DFT results

According to r2SCAN meta-GGA, CdLiAgSiSe4 in I-4, tetragonal has a directional harmonic mean hole mass ⟨1/m_h*⟩⁻¹ of 0.945 m_e and a 50th-percentile optical transition energy of 5.596 eV.
According to DFT-LDA, HgSnCs2Br6 in R-3, rhombohedral (remark: doubtful: the gap is so narrow that the bands may be inverted) has a directional harmonic mean hole mass ⟨1/m_h*⟩⁻¹ of 0.429 m_e.